Calculated properties

tetragonal AcB₄ (P4/mbm, No. 127) by DFT-r2SCAN => modulus of rigidity 151 GPa, elastic modulus (E) 346 GPa
trigonal MgBe₂V₂O₈ (P3̄, No. 147), temperature: 300 by Boltzmann equation in PET-MAD, on a structure that the potential relaxed and DFT didn't => isotropic average of the lattice thermal conductivity κl at 300 K from MLP-based BTE calculations 13.24 W/(m·K), phonon thermal conductivity in the direction of highest conductivity at 300 K from Boltzmann transport calculations with an ML potential 14.73 W/(m·K), lattice thermal conductivity along the least conductive direction at 300 K (BTE, machine-learned potential) 10.26 W/(m·K), ratio of maximum to minimum directional lattice thermal conductivity at 300 K from the Boltzmann transport equation with a machine learning interatomic potential 1.44, Tr(κL)/3 of the isotope-pure crystal at 300 K from the phonon Boltzmann equation with an ML interatomic potential 13.29 W/(m·K), mean relative phonon linewidth at 300 K (BTE, machine-learning potential) 1.22 %
YScTe2SeS (P1), temperature: 600, bands: hse06, carriers: holes, doping: 19 by AMSET without the carriers' screening of phonons (r2SCAN's bands fitted to HSE06's, with spin-orbit coupling) => Fröhlich scattering fraction for holes in the impurity-free crystal at 600 K 75 %, polar optical phonon scattering rate of holes in the pure crystal at 600 K 68.6 per ps, electrical conductivity σ computed with AMSET for 10¹⁹ cm⁻³ hole doping at 600 K 190 S/cm, p-type Seebeck coefficient S (10¹⁹ cm⁻³, 600 K, AMSET) 371 uV/K
trigonal Y₃CN (P3m1, No. 156) by DFT-r2SCAN (remark: the magnetic order is undecided) => highest magnetic moment on any atom 0.03 μ_B, saturation magnetization 0.04 T, magnitude of the spin polarization at the Fermi level 24 %